With HISS, we obtain for the N_O defect in a-Ga-Zn-O (Ga/Zn = 1/1) (O site, originally CN = 3 with r(O–Ga) = 1.80, 1.83 Å and r(O–Zn) = 1.95 Å) (remark: a learned potential made the glass; not checked against measurements, and a related check on crystals missed; one site in one model) a (+1/-1) thermodynamic transition level below the conduction band edge of 1.51 eV and a (+1/-1) thermodynamic transition level above the valence band edge of 2.40 eV.

With harmonic transition-state theory on r²SCAN+rVV10//rev-vdW-DF2, we obtain for breakdown of CH2C already adsorbed on rhodium (211) into CH2* and adsorbed C (remark: the same calculation in rev-vdW-DF2 missed its lab check on barriers; the slab's lower magnetic state isn't used) a decadic logarithm of the forward rate coefficient in s⁻¹ at 200 °C of -0.3, a decadic logarithm of the forward rate coefficient in s⁻¹ at 300 °C of 2.1, a decadic logarithm of the forward rate coefficient in s⁻¹ at 400 °C of 3.7 and a lg(k_rev/s⁻¹) at 300 °C, site-normalised, unit coverages of 1.0.